First-principles data

[r²SCAN] BaTi3Ga5 (space group C2/m): E_form = -0.49 eV/atom
[r2SCAN+rVV10] AgCu2Se2 (space group P21/c): E_form = -0.12 eV/atom
[r²SCAN] Cu4PdAl5O10 (space group R-3m): E_form = -2.27 eV/atom
[r²SCAN] SrNb2O5 (space group No. 38): E_form = -2.98 eV/atom
[HSEsol] BaSb2Te4 (space group No. 62): E_form = -0.65 eV/atom
[r²SCAN] CrNb21O17 (space group No. 123): E_form = -1.87 eV/atom
[r²SCAN] PdTiMoO6 (space group No. 15): E_form = -2.02 eV/atom
[r2SCAN+U] MgCoPdO3 (space group No. 11): E_form = -1.59 eV/atom
[r2SCAN+rVV10] LaGeP2 (space group No. 1): E_form = -0.91 eV/atom
[r²SCAN] PrCd3O5 (space group No. 187): E_form = -1.60 eV/atom
[r2SCAN+U] AgV2O5 (space group Pna21): E_form = -1.97 eV/atom
[r2SCAN+rVV10] Zn3Bi (space group No. 221): E_form = 0.29 eV/atom
[r²SCAN] Li2MoTe3 (space group Pma2): E_form = -0.71 eV/atom
[r2SCAN+rVV10] Sn2WO7 (space group No. 4): E_form = -2.07 eV/atom
[r2SCAN+U] CrVO4 (space group No. 35): E_form = -2.33 eV/atom
[r²SCAN] ThNi2Ir3 (space group No. 191): E_form = -0.57 eV/atom